First-principles data

| Formula | Symmetry | Case | Method | Surface energy [J/m2] |
|---|---|---|---|---|
| EuAg3MgIr3(SO4)8 | C2/m | (201) surface | DFT-r2SCAN | 0.55 |